1. low-density non-crystalline InGaZnO₄ (mass density 4.75 g/cm³), Ga atom (bonded to 4 O at 1.83 to 1.93 Å), defect-free, quenched sample 6: LAK on r2SCAN geometries (remark: such values missed their lab check; a learned potential made the glass) quadrupole coupling C_Q of ⁷¹Ga 23.2 MHz